[r²SCAN] monoclinic Co₃FeB₄ in Pm: bulk modulus = 294 GPa